First-principles data

Crystal & Space group & System & Theory & Remark & Total (electronic + ionic) dielectric constant & experimental value \\
\hline
beta-silicon nitride & - & - & DFT-PBEsol & - & 8 & static permittivity 9.12 (β, at 10 GHz) \\
Al2GaN3 & P3m1 & +4.5% shear strain between [11-20] and [1-100] & DFT-PBEsol & - & 9 & - \\
ordered In0.5Al0.5P & P-4m2 & +2.4% uniaxial strain along [001] & DFT-PBEsol & - & 12 & - \\
ordered GaSe0.75S0.25 & Pm & - & PBE+D3(BJ) & doubtful & 10 & - \\
Li5SbO5 & C2/m & -1.5% uniaxial strain along [001] & DFT-PBEsol & - & 11 & - \\
rutile titania & P42/mnm & -2.4% uniaxial strain along [001], other dimensions held & PBE+D3(BJ)-ATM & - & 231 & unstrained TiO2 (rutile, P42/mnm): static permittivity 100 (static) \\
ordered Ge1.5Si1.5N4 & P-6 & +1.5% biaxial strain in the (0001) plane & DFT-PBE & - & 9 & - \\
monoclinic hafnia & - & - & DFT-PBEsol & - & 18 & static permittivity 18 (monoclinic, 298 K, approximate) \\
alpha-boron suboxide & - & +1.6% uniaxial strain along [1-100], other dimensions held & DFT-PBEsol & - & 6 & - \\
C2SiTi & P3m1 & +1% uniaxial strain along [0001] & DFT-PBEsol & doubtful & 23 & - \\
Ga3AlN4 & P3m1 & -2.25% uniaxial strain along [0001], other dimensions held & DFT-PBE & - & 10 & - \\
zinc blende ZnSe & - & +1% biaxial strain in the (001) plane, other dimensions held & DFT-PBE & doubtful & 11 & unstrained ZnSe (F-43m): static permittivity 9.2 (300 K) \\